Task: estimate the Boltzmann equation in r²SCAN result for the lead copper iron selenide PbCu2FeSe4 [I-42m].
Answer: mean width of the phonons, as a share of their frequency, in r2SCAN at 300 K 2.4 %

Task: estimate the r²SCAN result for the chromium titanium nitride Cr3TiN4 [Pm-3m].
Answer: net magnetic moment 0.34 μB/atom

Task: estimate the HSE result for the lithium zinc tin selenide Li2ZnSnSe4 [I-4].
Answer: calculated band gap 2.56 eV
As measured, Li2ZnSnSe4 (monoclinic, Pc) has a band gap of 2.0 eV.

Q: What does derived from AMSET without the carriers' screening of phonons (r²SCAN's bands fitted to HSE06's, with spin-orbit coupling), and from the phonons' Boltzmann equation (r²SCAN) give for the barium lutetium oxide BaLu2O4 [Pnma]?
A: The peak figure of merit with electrons at 900 K for the lattice scaled from 300 K is 0.093.

Q: What does HSE give for Cu2ZnSnTe2Se2 [C2]?
A: The calculated band gap is 0.55 eV.

Task: estimate the r²SCAN+U result for the manganese vanadium oxide Mn2VO5 [Pnma] (window: 50 100).
Answer: strongest infrared line between 50 and 100 cm⁻¹ 88 cm⁻¹, strength of the strongest infrared line between 50 and 100 cm⁻¹ 50 km/mol per formula unit, strength per volume of all the infrared lines between 50 and 100 cm⁻¹ 0.95 km/mol per Å³, share of the strongest infrared line between 50 and 100 cm⁻¹ in the strength of all 1 % and highest vibration at Γ, without the longitudinal shift 926 cm⁻¹

Task: estimate the r²SCAN result for the hafnium zirconium oxide HfZr3O8 [I-42m].
Answer: net magnetic moment 0.00 μB/atom

Task: estimate the HSE result for CdTeI [C2/m].
Answer: calculated least direct gap 2.07 eV

Q: What does HSE give for Sn2Mg2As3P [C2]?
A: The calculated least direct gap is 1.43 eV.

Task: estimate the G0W0 from r²SCAN (with r²SCAN's spin-orbit coupling added) result for the calcium niobium oxide Ca2Nb2O7 [C2/m].
Answer: calculated least direct gap by G0W0 with spin-orbit coupling 6.65 eV and calculated excess of the least direct gap over the band gap by G0W0 with spin-orbit coupling 0.09 eV

Task: estimate the r²SCAN result for Fe12SiB5 [I422].
Answer: formation energy -0.21 eV/atom

Q: What does r²SCAN give for the lanthanum tin oxide La3SnO [Pm-3m]?
A: The density is 7.07 g/cm³, the energy above competing phases is -1 meV/atom, the cohesive energy is 5.26 eV/atom and the states at Fermi level is 0.91 per eV per atom.

Task: estimate the GGA-PBEsol result for Sc3Mo4 [I4/mmm].
Answer: formation energy 0.01 eV/atom

Task: estimate the r²SCAN result for the Ta-Ru-Zn compound TaRu2Zn [Fm-3m].
Answer: volume 14.5 Å³/atom

Task: estimate the r²SCANh result for Zn2Ge3O8 [P4332].
Answer: net magnetic moment 0.00 μB/atom

Q: What does Boltzmann equation in r²SCAN give for takedaite (Ca3B2O6)?
A: The share of the lattice thermal conductivity that is tunnelling between modes at 300 K by the Boltzmann equation in r2SCAN is 37.88 %, the ratio of the best direction's lattice thermal conductivity to the worst's at 300 K by the Boltzmann equation in r2SCAN is 1.07, the lattice thermal conductivity in its worst direction at 300 K by the Boltzmann equation in r2SCAN is 1.98 W/(m K), the mean width of the phonons, as a share of their frequency, in r2SCAN at 300 K is 4.0 % and the mean lattice thermal conductivity at 300 K by the Boltzmann equation in r2SCAN is 2.07 W/(m K).